r²SCAN+rVV10 gives La in place of Hf paired with a vacancy of O at the 180° domain wall on (010) in polar orthorhombic (Pca21) Hf0.5Zr0.5O2 (with the tetragonal pattern kept and the polar layers in register, cations ordered in planes that alternate along c, charge +1, defect at (0, 0, 0) and (-0.25, -0.25, -0.25) of the non-polar parent's cell, 3-fold O site, one defect per 53 Å² of wall) (remark: not checked against measurements; the defect's form is only metastable; uncorrected for its images' field, which can attract the wall; the defect changes its form as the wall passes) a size of its energy difference between the two domains of 0.319 eV.

PBEsol on r²SCAN+rVV10 geometries predicts that Si in place of Hf at the 180° domain wall on (100) in polar orthorhombic (Pca21) HfO2 (with the tetragonal pattern kept and the polar layers in register, charge 0, defect at (0.5, 0, 0.5) of the non-polar parent's cell, one defect per 51 Å² of wall) (remark: not checked against measurements) has a size of its energy difference between the two domains of 0.002 eV.

r²SCAN+rVV10 predicts that substitutional Mg on the Al site at the 180° domain wall lying in the (10-10) plane of wurtzite AlN (IDB* (zigzag), biaxial (0001) strain of -2%, defect charge state -1, areal density on the wall 1/(92 Å²)) (remark: not checked against measurements; uncorrected for its images' field, which can attract the wall) has a size of its energy difference between the two domains of 0.000 eV.

r²SCAN+rVV10 gives N in place of O at the head-to-tail 90° domain wall on (011) in polar orthorhombic (Pca21) Hf0.5Zr0.5O2 (a twin that exchanges b and c, by the operation (a,c,b), cations ordered in planes that alternate along a, charge -1, defect at (0.25, 0.75, 0.75) of the non-polar parent's cell, 3-fold O site, one defect per 75 Å² of wall) (remark: not checked against measurements; the periodic cell distorts the wall's potential step; uncorrected for its images' field, which can attract the wall) a size of its energy difference between the two domains of 0.000 eV.

r²SCAN+rVV10 predicts that a vacancy of oxygen at the 180-degree domain wall on (100) in polar orthorhombic (Pca21) HfO2 (tetragonal motif maintained across the boundary, polar layers not offset, defect with charge +2 at (0.25, 0.25, 0.25) in the paraelectric parent cell, O site in 4-fold coordination, 51 Å² of boundary per defect) (remark: not checked against measurements; uncorrected for its images' field, which can attract the wall) has a size of its energy difference between the two domains of 0.017 eV.

r²SCAN on r²SCAN+rVV10 geometries gives Al_Hf–V_O pair at the 180° (010) DW in polar o-phase HfO2 (Pca2_1) (tetragonal mode preserved across the wall, polar layers in registry, q = +1, defect pair at (0, 0, 0) and (-0.25, -0.25, 0.25) in the nonpolar parent cell, 3-fold coordinated O site, one pair per 53 Å² of wall) (remark: not checked against measurements; uncorrected for its images' field, which can attract the wall) a size of its energy difference between the two domains of 0.141 eV.

LDA on r²SCAN+rVV10 geometries gives Y_Hf–V_O pair at the 180° (010) DW in polar o-phase Hf0.5Zr0.5O2 (Pca2_1) (polar layers in register with no change of tetragonal pattern, alternating cation planes normal to c, complex with q = +1 at (0, 0, 0) and (0.25, -0.25, -0.25) referred to the non-polar parent cell, O site in 3-fold coordination, domain boundary area of 53 Å² per complex) (remark: not checked against measurements; uncorrected for its images' field, which can attract the wall; the defect changes its form as the wall passes) a size of its energy difference between the two domains of 0.052 eV.

HSE06 on r²SCAN+rVV10 geometries predicts that substitutional As on the N site at the 180° domain wall lying in the (10-10) plane of wurtzite AlN (zigzag inversion domain wall IDB*, defect charge 0, one defect in every 185 Å² of wall plane) (remark: not checked against measurements) has a size of its energy difference between the two domains of 0.000 eV.

LDA on r²SCAN+rVV10 geometries predicts that Si substituting for Hf at the 180° domain wall on (010) in ferroelectric orthorhombic (Pca2_1) Hf0.5Zr0.5O2 (with the tetragonal pattern kept and the polar layers in register, cations ordered in planes that alternate along c, at +1% biaxial strain across the polar axis, charge 0, defect at (0, 0, 0) of the non-polar parent's cell, one defect per 53 Å² of wall) (remark: not checked against measurements; the defect partly reverses its neighbours) has a size of its energy difference between the two domains of 0.000 eV.

HSE06 on r²SCAN+rVV10 geometries gives Al_Hf–V_O pair at the 180° (010) DW in polar o-phase Hf0.5Zr0.5O2 (Pca2_1) (with the tetragonal pattern reversed and the polar layers in register, which is locally Pbca, cations ordered in planes that alternate along c, charge +1, defect at (0, 0, 0) and (-0.25, -0.25, -0.25) of the non-polar parent's cell, 3-fold O site, one defect per 53 Å² of wall) (remark: not checked against measurements; the defect partly reverses its neighbours; the defect changes its form as the wall passes; the defect's form is only metastable; uncorrected for its images' field, which can attract the wall) a size of its energy difference between the two domains of 0.221 eV.

r²SCAN on r²SCAN+rVV10 geometries gives Sc substituting for Zr at the 180° domain wall on (010) in ferroelectric orthorhombic (Pca2_1) ZrO2 (tetragonal order parameter of equal sign on both sides, polar layers in registry, charge q = -1, defect at (0, 0, 0) referred to the nonpolar parent cell, 54 Å² of wall per defect) (remark: not checked against measurements; uncorrected for its images' field, which can attract the wall) a size of its energy difference between the two domains of 0.000 eV.

HSE06 on r²SCAN+rVV10 geometries predicts that a vacancy of oxygen at the 180-degree domain wall on (010) in polar orthorhombic (Pca21) Hf0.5Zr0.5O2 (cation layers stacked alternately along c, same tetragonal pattern and aligned polar layers across the wall, defect (q = +1) at nonpolar parent site (0.25, 0.75, 0.25), O site of coordination number 3, one defect for every 53 Å² of wall) (remark: not checked against measurements; uncorrected for its images' field, which can attract the wall) has a size of its energy difference between the two domains of 0.026 eV.

r²SCAN on r²SCAN+rVV10 geometries predicts that La_Hf–V_O pair at the 180° (010) DW in polar o-phase HfO2 (Pca2_1) (Pbca-like DW, reversed tetragonal mode, in-register polar layers, q = +1, pair at nonpolar parent positions (0, 0, 0) and (0.25, -0.25, -0.25), O site (CN = 3), A_DW = 53 Å² per pair) (remark: not checked against measurements; the defect's form is only metastable; uncorrected for its images' field, which can attract the wall; the defect changes its form as the wall passes) has a size of its energy difference between the two domains of 0.321 eV.

r²SCAN+rVV10 predicts that Ce substituting for Hf at the 180° domain wall on (100) in ferroelectric orthorhombic (Pca2_1) HfO2 (tetragonal order parameter of equal sign on both sides, polar layers in registry, charge q = 0, defect at (0, 0, 0) referred to the nonpolar parent cell, 51 Å² of wall per defect) (remark: not checked against measurements) has a size of its energy difference between the two domains of 0.004 eV.

PBEsol on r²SCAN+rVV10 geometries predicts that Si in place of Zr at the 180° domain wall on (010) in polar orthorhombic (Pca21) ZrO2 (with the tetragonal pattern kept and the polar layers in register, charge 0, defect at (0, 0, 0) of the non-polar parent's cell, one defect per 54 Å² of wall) (remark: not checked against measurements; the defect partly reverses its neighbours) has a size of its energy difference between the two domains of 0.000 eV.

LDA on r²SCAN+rVV10 geometries gives H⁺ bound to O at the 180° (010) domain wall in orthorhombic Pca2_1 Hf0.5Zr0.5O2 (cation layers stacked alternately along c, same tetragonal pattern and aligned polar layers across the wall, defect (q = +1) at nonpolar parent site (0.25, 0.75, 0.25), O site of coordination number 3, one defect for every 53 Å² of wall) (remark: not checked against measurements; the proton changes its anion as the wall passes; uncorrected for its images' field, which can attract the wall) a size of its energy difference between the two domains of 0.023 eV.

r²SCAN on r²SCAN+rVV10 geometries gives H substituting for O at the 180° domain wall on (100) in ferroelectric orthorhombic (Pca2_1) HfO2 (with the tetragonal pattern reversed and the polar layers in register, charge +1, defect at (0.25, 0.75, 0.25) of the non-polar parent's cell, 3-fold O site, one defect per 51 Å² of wall) (remark: not checked against measurements; uncorrected for its images' field, which can attract the wall) a size of its energy difference between the two domains of 0.003 eV.

HSE06 on r²SCAN+rVV10 geometries gives Al_Zr–V_O pair at the 180° (100) DW in polar o-phase ZrO2 (Pca2_1) (with the tetragonal pattern reversed and the polar layers in register, charge +1, defect at (0, 0, 0) and (0.25, -0.25, 0.25) of the non-polar parent's cell, 3-fold O site, one defect per 51 Å² of wall) (remark: not checked against measurements; the defect changes its form as the wall passes; uncorrected for its images' field, which can attract the wall) a size of its energy difference between the two domains of 0.007 eV.

HSE06 on r²SCAN+rVV10 geometries predicts that Y_Hf–V_O pair at the 180° (100) DW in polar o-phase HfO2 (Pca2_1) (tetragonal mode preserved across the wall, polar layers in registry, q = +1, defect pair at (0.5, 0, 0.5) and (0.25, -0.25, 0.25) in the nonpolar parent cell, 3-fold coordinated O site, one pair per 51 Å² of wall) (remark: not checked against measurements; uncorrected for its images' field, which can attract the wall) has a size of its energy difference between the two domains of 0.208 eV.

r²SCAN on r²SCAN+rVV10 geometries gives Gd substituting for Hf at the 180° domain wall on (100) in ferroelectric orthorhombic (Pca2_1) Hf0.5Zr0.5O2 (tetragonal pattern unchanged across the wall, polar layers unshifted, cations ordered in alternating planes ⊥ c, charge q = -1, defect position (0, 0, 0) in nonpolar parent-cell coordinates, wall area 51 Å²/defect) (remark: not checked against measurements; the two domains differ here, though by symmetry they shouldn't; uncorrected for its images' field, which can attract the wall) a size of its energy difference between the two domains of 0.032 eV.

r²SCAN on r²SCAN+rVV10 geometries predicts that Gd substituting for Hf at the 180° domain wall on (100) in ferroelectric orthorhombic (Pca2_1) HfO2 (tetragonal order parameter of equal sign on both sides, polar layers in registry, charge q = -1, defect at (0, 0, 0) referred to the nonpolar parent cell, 51 Å² of wall per defect) (remark: not checked against measurements; uncorrected for its images' field, which can attract the wall) has a size of its energy difference between the two domains of 0.005 eV.

HSE06 on r²SCAN+rVV10 geometries predicts that Mg substituting for Hf at the 180° domain wall on (010) in ferroelectric orthorhombic (Pca2_1) Hf0.5Zr0.5O2 (tetragonal pattern unchanged across the wall, polar layers unshifted, cations ordered in alternating planes ⊥ c, charge q = -2, defect position (0, 0, 0) in nonpolar parent-cell coordinates, wall area 53 Å²/defect) (remark: not checked against measurements; uncorrected for its images' field, which can attract the wall) has a size of its energy difference between the two domains of 0.003 eV.

LDA on r²SCAN+rVV10 geometries predicts that Y in place of Zr at the 180° domain wall on (100) in polar orthorhombic (Pca21) ZrO2 (with the tetragonal pattern kept and the polar layers in register, charge -1, defect at (0, 0, 0) of the non-polar parent's cell, one defect per 51 Å² of wall) (remark: not checked against measurements; uncorrected for its images' field, which can attract the wall) has a size of its energy difference between the two domains of 0.003 eV.

HSE06 on r²SCAN+rVV10 geometries predicts that a substitutional Ta atom occupying the Li site at the (11-20) wall between 180° domains in R3c LiNbO3 (on the Y wall with the defect in charge state +4 at (0.25, 0.25, 0.25) of the paraelectric parent's rhombohedral cell, one defect every 82 Å² of wall) (remark: not checked against measurements; uncorrected for its images' field, which can attract the wall) has a size of its energy difference between the two domains of 0.001 eV.